HISS predicts that an N vacancy with added S near the interface of SiO₂ on the polar faces of GaN (in the GaN, 1.3 Å away from interface 1 with SiO₂, gallium face (0001)) (remark: one site in one model; the defect moves or rebonds away from this site; not checked against measurements) has a binding energy with respect to atomic S (positive = exothermic binding), q = +1 → +1 of 5.44 eV.
DFT (r2SCAN) gives V_O + S near the interface of a-Al₂O₃ on a-SiO₂ (0.6 Å deep in a-Al₂O₃, measured from interface 1) (remark: one site in one model; a lower structure may be missing; includes a wider rearrangement of the stack; its depth differs with its charge; not checked against measurements) a binding energy with respect to atomic S (positive = exothermic binding), q = +2 → +2 of 1.64 eV and an E_bind of S (isolated-atom reference, positive = stable against loss of the atom), E_F at the amorphous Al₂O₃ VBM of 1.64 eV.
DFT (r2SCAN) gives V_O + S near the interface of a-SiO₂ on a-InGaZnO₄ (0.3 Å deep in a-SiO₂, measured from interface 1) (remark: one site in one model; a nearby site is lower; a lower state of another sort isn't counted; not checked against measurements) a binding energy of S relative to a free S atom (positive if bound), Fermi level at midgap of amorphous InGaZnO₄ of 2.52 eV and an energy gain on capture of a free S atom (positive if bound), Fermi level at the a-InGaZnO₄ conduction band minimum of 4.03 eV.
DFT (r2SCAN) predicts that V_O + S near the interface of a-La₂O₃ on a-SiO₂ (0.5 Å deep in a-La₂O₃, measured from interface 1) (remark: one site in one model; not checked against measurements) has a binding energy with respect to atomic S (positive = exothermic binding), q = +1 → +1 of 4.14 eV, a binding energy with respect to atomic S (positive = exothermic binding), q = 0 → 0 of 5.40 eV and a binding energy of S relative to a free S atom (positive if bound), Fermi level at midgap of amorphous La₂O₃ of 5.40 eV.